compound & system & functional & remark & result \\
\hline
gaseous Cr(PF3)4 & - & PBE0-D3(BJ) & - & dipole moment 3.16 D; ε$_{HOMO}$ -7.25 eV; calculated E$_{gap}$ (HOMO-LUMO) 3.95 eV; zero-point vibrational energy (ZPVE) 114.7 kJ mol⁻¹; S°_298 605 J/(mol K); strongest infrared absorption peak, harmonic wavenumber 878 cm-1 \\
isolated Cl⁰–Ar⁰ atom pair & lowest electronic state found, positive when Ar carries the partial positive charge & scalar-relativistic r2SCAN & - & μ(R = 2.8 Å) 0.75 D; μ(R = 3 Å) 0.52 D \\
gaseous AlCl2 & - & PBE0-D3(BJ) & - & dipole moment 1.49 D; ε$_{HOMO}$ -6.72 eV; calculated E$_{gap}$ (HOMO-LUMO) 3.38 eV; zero-point vibrational energy (ZPVE) 7.0 kJ mol⁻¹; S°_298 290 J/(mol K); strongest infrared absorption peak, harmonic wavenumber 571 cm-1 \\
isolated N⁰–Os⁰ atom pair & lowest electronic state found, positive when Os carries the partial positive charge & scalar-relativistic r2SCAN & - & μ(R = 1.1 Å) -0.45 D; μ(R = 1.2 Å) 0.39 D; μ(R = 1.3 Å) 0.09 D; μ(R = 1.4 Å) 0.75 D; μ(R = 1.5 Å) 1.29 D \\
isolated Na⁰–Br⁰ atom pair & lowest electronic state found, positive when Br carries the partial positive charge & scalar-relativistic r2SCAN & - & μ(R = 0.5 Å) 2.89 D; μ(R = 0.6 Å) 2.47 D; μ(R = 0.7 Å) 1.33 D; μ(R = 0.8 Å) 0.40 D; μ(R = 0.9 Å) -0.21 D; μ(R = 1 Å) -0.69 D \\
isolated Li⁰–Pd⁰ atom pair & lowest electronic state found, positive when Pd carries the partial positive charge & scalar-relativistic r2SCAN & - & μ(R = 0.1 Å) -0.49 D; μ(R = 0.125 Å) -0.53 D; μ(R = 0.15 Å) -0.57 D; μ(R = 0.2 Å) -0.55 D; μ(R = 0.25 Å) -0.46 D; μ(R = 0.3 Å) -0.38 D \\
isolated Mn⁰–Pb⁰ atom pair & lowest electronic state found, positive when Pb carries the partial positive charge & scalar-relativistic r2SCAN & - & μ(R = 0.8 Å) 2.55 D; μ(R = 0.9 Å) -1.70 D; μ(R = 1 Å) -2.30 D; μ(R = 1.1 Å) 1.38 D; μ(R = 1.2 Å) -0.94 D; μ(R = 1.3 Å) -0.86 D \\
gaseous IrHF5 & - & PBE0-D3(BJ) & - & dipole moment 1.94 D; ε$_{HOMO}$ -10.87 eV; calculated E$_{gap}$ (HOMO-LUMO) 3.97 eV; zero-point vibrational energy (ZPVE) 52.1 kJ mol⁻¹; S°_298 364 J/(mol K); strongest infrared absorption peak, harmonic wavenumber 702 cm-1 \\
gaseous TiCl(OMe) & name: chloro(methoxo)titanium & ωB97M-V without VV10//ωB97X-D3(BJ) & - & dipole moment 3.41 D \\
gaseous PdCp(OH) & name: (cyclopentadienyl)(hydroxo)palladium & ωB97M-V without VV10//ωB97X-D3(BJ) & a ground state's spin is unsure & dipole moment 3.05 D \\
an isolated pair of neutral Mg and Cr atoms & lowest electronic state found, positive if the Cr end is positive & scalar-relativistic r2SCAN & - & μ(R = 1 Å) 2.78 D; μ(R = 1.1 Å) 3.60 D; μ(R = 1.2 Å) 1.07 D; μ(R = 1.3 Å) 0.46 D; μ(R = 1.4 Å) 0.62 D; μ(R = 1.5 Å) 0.99 D \\
gaseous [Pb(OtBu)2]2 & - & PBE0-D3(BJ) & - & dipole moment 1.32 D; ε$_{HOMO}$ -6.14 eV; calculated E$_{gap}$ (HOMO-LUMO) 5.24 eV; zero-point vibrational energy (ZPVE) 1314.0 kJ mol⁻¹; S°_298 829 J/(mol K); strongest infrared absorption peak, harmonic wavenumber 1225 cm-1 \\
gaseous SiMe3(NH2) & name: aminotrimethylsilane & ωB97M-V without VV10//ωB97X-D3(BJ) & - & dipole moment 0.72 D \\
gaseous LaCp2(NEt2) & - & PBE0-D3(BJ) & - & dipole moment 1.01 D; ε$_{HOMO}$ -5.36 eV; calculated E$_{gap}$ (HOMO-LUMO) 4.42 eV; zero-point vibrational energy (ZPVE) 795.8 kJ mol⁻¹; S°_298 576 J/(mol K); strongest infrared absorption peak, harmonic wavenumber 2924 cm-1 \\
gaseous GaCl3(OH2) & name: aquatrichlorogallium & ωB97M-V without VV10//ωB97X-D3(BJ) & - & dipole moment 4.46 D \\
gaseous GeFBr3 & name: tribromofluorogermane & ωB97M-V without VV10//ωB97X-D3(BJ) & - & dipole moment 1.23 D \\